Computed values

1. CaCuO2 [Cmmm]: PBEsol Debye temperature from elastic wave velocities 481.5 K